Computed values

1. bare (10-10) face of AlN, Al atom (in CH3AlCl; bonded to C and Cl, and to 2 N and Al of the surface) of reacted AlMe2Cl (split into CH3AlCl (on Al and N) and CH3 (on Al)), 1.08 nm⁻² coverage: PBEsol ΔSCF on r2SCAN+rVV10 geometries (remark: its lab check passed, but had no case like this; other products may be lower) ΔBE(Al 2p3/2) vs. the substrate peak 1.27 eV
2. gas-phase reaction TaF5(NMe3) → TaF5 + NMe3: a collision-limit estimate on PBE0-D3(BJ) (remark: not checked against measurements) log₁₀ of the upper-bound high-pressure-limit rate coefficient in s⁻¹ at 200 °C 4.1, log₁₀ of the upper-bound high-pressure-limit rate coefficient in s⁻¹ at 300 °C 6.5, log₁₀ of the upper-bound high-pressure-limit rate coefficient in s⁻¹ at 400 °C 8.1
3. β-Si3N4(0001) with 6.0 Cl and 6.0 NH per nm², reaction Cl* + BuSH → SBu* + HCl (BuSH = butanethiol), 1.50 nm² cell, gas at 10 Pa: transition-state theory on rev-vdW-DF2//r2SCAN+rVV10 (remark: this method missed its lab check on sticking probabilities) Arrhenius parameter E_a for the rate constant from the adsorbed state at 250 °C 1.77 eV, log10 of the forward rate constant from the adsorbed state (s⁻¹) at 250 °C -6.2, log10 of the rate constant of the reverse reaction in s⁻¹ at 250 °C -3.3, log10 of the reaction probability per impingement at T = 250 °C -20.4
4. bare (110) face of NiAl, C atom (bonded to 3 H and N; one of 4 alike) of intact adsorbed SiMe2(NMe2)2, 1.08 nm⁻² coverage: r2SCAN on r2SCAN+rVV10 geometries (remark: the hole is probably overscreened in this small cell) Bader atomic charge q(C) in the core-hole final state, hole charge counted -0.82 e, screening electrons gained by the adsorbate with the core hole (Bader count, which overstates charge transfer) 0.40
5. gas-phase dissociative electron attachment e⁻ + Si(OH)3(OMe) → Si(OH)3⁻ + OCH3: ωB97M-V//ωB97X-D3(BJ) (remark: not checked against measurements) thermochemical reaction threshold ΔE(0 K) 3.88 eV
6. Ir(111) with an adatom, added Ir atom (originally bonded to 3 Ir) carrying 1 HCOO, 1.59 nm² cell: r2SCAN+rVV10 atoms-in-molecules (AIM) Bader charge of Ir 0.24 e, net Bader charge of all ligands -0.56 e, distance the Ir atom is displaced outwards -0.13 Å, shortest iridium–surface bond length 2.42 Å, no. of Ir-surface bonds left 3
7. otherwise hydrogen-terminated Si(110) surface, band of the antisymmetric Si-H stretch of SiH3 bonded to Ge (2 modes per cell) at the reacting site after the step Si2H6(g) → SiH3* + SiH3* (at two bonded surface atoms (bare Ge and bare Ge)), cell area 1.3 nm²: r2SCAN+rVV10 (remark: the product may have lower forms) intensity-weighted ⟨ν̃_harm⟩ 2206 cm-1, ν_anh (Morse estimate) 2129 cm-1, harmonic frequency with H replaced by D 1593 cm-1
8. Al5 Ba5 Sn1 (No. 187), r²SCAN geometry: HSE06 + Boltzmann transport with a constant mean free path (remark: the same calculation in r2SCAN missed its lab check) Hall carrier density at 295 K from the absolute value of the average Hall coefficient 1.05 ×10²² cm⁻³, Hall mobility μ_H at 295 K per nanometer of mean free path 1.19 cm²/(V s)